DFT results

amorphous InGaZnO4 (cooled at 270 K/ps), O atom (bonded to 1 In and 2 Ga; 3.73 Å from the defect) at an O vacancy (charge +2; the missing O was bonded to 1 In and 2 Zn; nearest metals Zn at 1.9 Å, Zn at 2.3 Å, In at 2.4 Å, Zn at 3.3 Å and In at 3.3 Å); DFT-r2SCAN (remark: not checked against measurements; a learned potential made the glass; without the cell's charged background, about 0.2 eV higher per unit of positive charge; with the core hole its sign may differ); initial-state O 1s binding energy relative to the average for oxygen in the defect-free film -0.16 eV; O 1s BE shift (initial state only, same atom, defective minus pristine) 0.00 eV